Simulation summary

formula & system & theory & result \\
\hline
corundum (Al$_{2}$O$_{3}$) & H$_{i}$-H$_{i}$ pair, charge +2, atom: Al with 6 O at 1.80 to 2.02 Å, part of the defect & r2SCAN & net Bader charge on Al in the ground state 2.49 e; Bader charge difference Δq of Al (defective minus pristine crystal) -0.02 e \\
AlN & Al$_{i}$, q = -1 & r2SCAN & Q_Al (Bader, single atom at r = 0.0 Å from the defect centre) -0.24 e; Q_N (Bader, single atom at r = 1.8 Å from the defect centre) -2.56 e; Q_Al (Bader, single atom at r = 2.2 Å from the defect centre) 2.28 e; ⟨q$_{Bader}$⟩ over 2 N atoms at 2.5 Å from the defect centre -2.39 e; ⟨q$_{Bader}$⟩ over 2 Al atoms at 2.5 Å from the defect centre 2.38 e; ⟨q$_{Bader}$⟩ over 2 Al atoms at 2.6 Å from the defect centre 2.37 e \\